r2SCAN meta-GGA gives AuCoSn<sub>2</sub> [P3m1, no. 156] a volume per atom of 19 A^3/atom.
DFT (PBEsol) predicts that In2Ga3AlP6 [P3m1] has an enthalpy of formation of -0.3 eV/atom.